monoclinic Y4Si3GeO14 (No. 4); HSE06; G_VRH: 68.63 GPa; Young's modulus E in the Hill approximation: 179.1 GPa; ΔH_mix relative to Y2Ge2O7 (P43212) and Y2Si2O7 (P43212): 1.914 meV atom⁻¹; ν_VRH: 0.305; longitudinal acoustic velocity (polycrystalline average): 7.377 km/s; isotropic aggregate V_S: 3.909 km/s
tetragonal Cd3SnSe4 (No. 121), (100) slab, d_slab = 12.5 Å; AM05; electron affinity (EA): 4.6 eV
SnSiGe2 (Imm2), (110) surface, 11.8 Å film, hydrogen-capped; HSE06; calculated band gap E_g: 1.5 eV
tetragonal Ir4Ni5 (No. 139), (110) slab, d_slab = 22.0 Å; PBEsol; work function φ: 5.3 eV